Q: What does PBE0-D3(BJ)/SMD//B3LYP-D4 give for aqueous-phase rupture of the Ge–O linkage in Ge(OH)3-OSiH3, a cluster mimicking the oxide on SiGe, by the OH⁻ anion (3 extra explicit H2O, [etchant] = 1 M, associative pathway) (remark: this method missed its lab check)?
A: The Gibbs energy of activation at 25 °C taken as the largest increase from the reactants or any preceding minimum is 30.3 kJ mol⁻¹ and the log10 of the Eyring rate constant per bond (s⁻¹) at 25 °C and 1 M etchant is 7.5.

Q: What does r²SCAN give for a C vacancy near the interface of SiO2 on 4H-SiC(11-20) (in 4H-SiC, d = 5.3 Å from interface 2, site CN = 4 (Si)) (remark: one site in one model; shallow levels aren't counted)?
A: The thermodynamically stable charge state with EF at the 4H-SiC valence band maximum is 2 e and the lowest-formation-energy charge state at the 4H-SiC conduction band minimum is -2 e.

Q: What does LAK on r2SCAN geometries give for an O atom (bonded to 3 In and 1 Zn; 2.66 Å from the defect) at an O vacancy holding two H (charge 0; as two H on metals; the missing O was bonded to 1 In and 3 Zn; nearest metals Zn at 2.0 Å, Zn at 2.1 Å, In at 2.4 Å, Zn at 2.6 Å and Zn at 2.6 Å) in non-crystalline In-Zn oxide of metal composition In:Zn = 1:5 (remark: such values missed their lab check; a learned potential made the glass)?
A: The C_Q(¹⁷O) is 2.76 MHz.

Task: estimate the a collision-limit estimate on PBE0-D3(BJ) with Lindemann falloff result for the gas-phase reaction Co(CO)4 → Co(CO)3 + CO (remark: not checked against measurements).
Answer: log10(k_max / s⁻¹) at 300 °C in 100 Pa N2, with k_max an upper bound on the rate constant 4.2

Task: estimate the r2SCAN + Landauer transport result for the bcc Mo(110) / 15.5 O atoms per nm² / fcc Cu(111) junction (listed from the bottom up, matched at 11:14 surface cells, strained by up to 1.7%, each crystal's close-packed rows turned from the last one's by 4°) (remark: this method missed its lab check on sharp joins of pure metals; an idealized interface).
Answer: specific resistance 7.21 fΩ m², mean electron reflection probability for incidence from the lower Mo 89.3 %, average electron reflection coefficient, incident from the top Cu 88.9 % and ballistic Landauer conductance per unit area 0.1236 ×10¹⁵ S/m²

Task: estimate the r2SCAN-D4//ωB97X-D3(BJ) result for the gas-phase reaction Mo(N(CH3)2)4 + HOSiH2OSiH2OH → Mo(OSiH2OSiH2OH)(N(CH3)2)3 + HN(CH3)2 (second reactant: a molecular model of a pair of neighbouring silanols; surface modeled: silica) (remark: not checked against measurements).
Answer: ΔrH(298 K) -57.3 kJ mol⁻¹

Q: What does r²SCAN give for Be and Si co-doped wurtzite AlN (12.5% and 12.5% of cation sites, respectively) (zero external stress, random alloy modelled by one Al36Be6Si6N48 SQS) (remark: the same calculation in r2SCAN+rVV10 missed its lab check)?
A: The squared thickness-mode coupling factor k_t² is 4.0 %.

Task: estimate the r2SCAN-D4//ωB97X-D3(BJ) result for the gas-phase dissociation GaMe2(vinyl) → GaMe2 + C2H3 (remark: not checked against measurements).
Answer: bond dissociation energy D_0 3.35 eV

Task: estimate the optB88-vdW//rev-vdW-DF2 result for the reaction 1/2 Co2(CO)8(g) + 2 SiH4(g) → CoSi2(s) + 4 CO(g) + 4 H2(g) (remark: this method missed its lab check, putting depositions too far uphill).
Answer: electronic energy of reaction 1.66 eV, ΔG_rxn (200 °C, each gas at 1 bar) -2.01 eV, ΔG_rxn (300 °C, each gas at 1 bar) -2.70 eV and ΔG_rxn (400 °C, each gas at 1 bar) -3.39 eV

Q: What does r²SCAN give for an O atom (bonded to 1 In, 2 Ga and 1 Zn; 2.94 Å from the defect) at an O vacancy holding two H (charge +2; as one H on metal and a hydroxyl; the missing O was bonded to 3 In and 1 Ga; nearest metals In at 2.1 Å, In at 2.2 Å, Ga at 2.3 Å, In at 2.4 Å and Ga at 3.4 Å) in amorphous InGaZnO4 (remark: such values missed their lab check; a learned potential made the glass; the sign means little, as η is near 1)?
A: The C_Q(¹⁷O) is -1.15 MHz and the asymmetry ηQ of the quadrupole coupling tensor is 0.92.

Q: What does PBE0-D3(BJ)/SMD//B3LYP-D4 with 12 explicit outer waters give for the ionization equilibrium [NbOCl2(OH)2(H2O)]⁻ ⇌ H⁺ + [NbOCl2(OH)3]²⁻ in water (remark: the same calculation in ωB97M-V/SMD missed its lab check; the method's mean absolute error on like measurements is 2.2 log units)?
A: The pK_a at 25 °C is 1.8.

Q: What does ωB97M-V//r2SCAN+rVV10 with a CCSD(T) cluster correction give for the reaction Si3H8(g) + H* → SiH3* + Si2H6(g) (exchange with a surface group; the molecule's Si atom gives one of its own H atoms to the leaving group, and takes the surface's) at a surface Si atom on H-covered Si(110) (1.25 nm² cell) (remark: not checked against measurements)?
A: The energy barrier measured from the adsorbed state is 1.89 eV, the saddle-point energy relative to the separated reactants is 1.46 eV, the reverse reaction barrier relative to the adsorbed product state is 1.92 eV and the energetic span of the reaction path, desorption included (largest rise from any state to a later one) is 1.94 eV.

Task: estimate the r2SCAN+rVV10 result for a gain peak (mostly the symmetric C-H stretch of CH3 bonded to O) in the infrared difference spectrum (after less before, reacting groups only, field normal to the surface, 20 cm-1 line width) of the step O-H* + Hf(MeCp)2Me(OMe) → O-Hf(MeCp)2(OMe)* + CH4 on α-cristobalite SiO2(101) with a single-silanol density of 4.9 nm⁻² (1.6 nm² supercell) (remark: such values missed their lab check in r2SCAN+rVV10; the product may have lower forms).
Answer: harmonic vibrational wavenumber ν̃ 2977 cm⁻¹

Task: estimate the optB88-vdW//rev-vdW-DF2 result for C2H6 adsorbed on Al-terminated Al3Ti(110) (remark: the same calculation in rev-vdW-DF2 missed its lab check).
Answer: adsorption energy E_ads (negative = bound) -0.25 eV and formation energy w.r.t. CH4(g) + H2(g) 0.46 eV

Task: estimate the ωB97M-V//ωB97X-D3(BJ) result for gaseous GaH2(NHMe) (name: dihydrido(methylamido)gallium).
Answer: energy change on structural relaxation of the cation after vertical ionization -0.46 eV

Q: What does PBEsol give for Cl segregated at the Σ5 (310)[001] symmetric tilt grain boundary in fcc Cu (one impurity atom per 0.81 nm²) (remark: only its sign in r2SCAN was checked against measurements)?
A: The Rice-Wang change in work of separation per solute atom, solute left in its as-cleaved position (negative if embrittling) is -2.58 eV.

Task: estimate the HSE06 result for P_O in corundum (alumina) (spin state with total moment 1 μB for defect charge +2 and 0 μB for defect charge +1, metastable form of the defect at charge +1) (remark: one charge is never the lowest (negative U); such values missed their lab check).
Answer: reorganisation energy λ for q = +2, starting at the q = +1 equilibrium geometry 1.39 eV, Huang–Rhys factor in charge state +2, starting from the geometry of charge state +1 27, effective phonon energy ħΩ in charge state +2, along the +2/+1 configuration coordinate 42 meV, reorganisation energy λ for q = +1, starting at the q = +2 equilibrium geometry 1.56 eV, Huang–Rhys factor in charge state +1, starting from the geometry of charge state +2 31 and effective phonon energy ħΩ in charge state +1, along the +2/+1 configuration coordinate 43 meV

Task: estimate the r2SCAN+rVV10 result for the reaction Ge-O + H2 → Ge-H + H-O of one molecule with one Ge-O bond in amorphous GeO2 (at one 1.77 Å bond picked for a low transition state, with the attacked Ge bonded to 4 O, and the leaving O to 2 Ge at an angle of 116° to the bond) (remark: a learned potential made the glass).
Answer: ΔE_ZPE (free gas + empty glass → pre-reactive complex) 0.04 eV

Task: estimate the ωB97M-V//ωB97X-D3(BJ) result for the gas-phase dissociation RhCp(CO)(OH2)⁺ → Rh(CO)(OH2) + Cp⁺ (remark: not checked against measurements).
Answer: 0 K dissociation energy 4.89 eV

Q: What does HSE06 on r2SCAN geometries give for a single Ru impurity in phosphosilicate glass at 1 P : 8 Si (charge state q = +1, electron chemical potential at midgap, average over the cells' most stable sites) (remark: not checked against measurements; the glass is a bond-switching model)?
A: The solution energy referenced to the isolated Ru atom is -1.87 eV.

Task: estimate the r2SCAN+rVV10 result for an IrAl(001)/BaTiO3(001)/IrAl(001) capacitor (P4mm film, Ir-terminated electrodes) under short-circuit boundary conditions (16 cation planes thick, ending in TiO2 below and BaO above, CsCl-type IrAl strained to fit the film, abrupt single-domain model, polarized away from the top interface, at the interface that the polarization points away from) (remark: not checked against measurements; the electrode is strained by up to 6.2%).
Answer: density of atomic contacts across the interface between film-side O and electrode-side Ir 6.4 per nm², shortest contact distance between film O and electrode Ir atoms 2.08 Å, average O–Ir contact length (O in the film, Ir in the electrode) 2.08 Å, density of atomic contacts across the interface between film-side Ba and electrode-side Ir 31.8 per nm², shortest contact distance between film Ba and electrode Ir atoms 2.79 Å and average Ba–Ir contact length (Ba in the film, Ir in the electrode) 3.58 Å

Q: What does rev-vdW-DF2//r2SCAN+rVV10 give for the reaction [C4H8O]H* + MoO2Cl2 → [C4H8O]MoO2Cl* + HCl at a full inhibitor layer of butanal (bound by butanal + H* → C4H9O*; 3.0 per nm²) on hydroxylated monoclinic ZrO2(-111), with 4.5 bridging OH per nm² (1.33 nm² cell) (remark: not checked against measurements)?
A: The ETS − E(separated reactants) is -0.81 eV, the reaction barrier from the adsorbed state is 0.26 eV, the adsorbed-product state energy with respect to the isolated reactants is -1.40 eV and the reaction energy from the separated reactants to the separated products is -1.07 eV.

Task: estimate the transition-state theory on ωB97M(2)//PBE0-D3(BJ) result for the gas-phase reaction Ca(dmap)2 + H2O → Ca(OH)(dmap) + Hdmap (dmap: 1-dimethylamino-2-propoxo) (remark: not checked against measurements; the saddle lies below the separated products; the reactants first form a complex; the barrier from the reactants' complex may be much higher).
Answer: common logarithm of the pseudo-unimolecular rate constant in s⁻¹ at 200 °C with the co-reactant at 100 Pa 3.5, common logarithm of the pseudo-unimolecular rate constant in s⁻¹ at 300 °C with the co-reactant at 100 Pa 4.5 and common logarithm of the pseudo-unimolecular rate constant in s⁻¹ at 400 °C with the co-reactant at 100 Pa 5.2

Q: What does PBEsol give for HfO2 (polar orthorhombic, No. 29) doped with La and Ta on 3.12% and 3.12% of the cation sites respectively (stress-free, single Hf30LaTaO64 special quasirandom structure, lowest-barrier path found without constraints for polarization reversal in 32 formula units) (remark: not checked against measurements)?
A: The energy barrier for polarization reversal is 58.0 meV per formula unit.